Calculated properties

orthorhombic trinickel boride (Ni3B) (Pnma); DFT (r2SCAN); ħω_p (r²SCAN): 3.58 eV; ρ(300 K) for 8 nm × 8 nm wire from r2SCAN: 22.4 μΩ-cm; Ziman resistivity ρ_e-ph at T = 77 K (r²SCAN): 2.06 μΩ-cm; τ_Drude (300 K, r2SCAN): 22.4 fs; temperature coefficient of the phonon-limited resistivity at 300 K in r2SCAN: 0.394 % per K; ratio of the largest to the smallest principal resistivity calculated with r2SCAN: 2.05
trigonal Sn4SbTe7 (P-3m1); the bands' velocities (r2SCAN, with PBEsol's spin-orbit correction); ħω_p (r²SCAN): 2.24 eV